DFT results

monoclinic GaY₄AsS₂ in P2/m
functional: r²SCAN
quadrupole coupling size (As): 18.0 MHz
highest NQR line (As): 9.26 MHz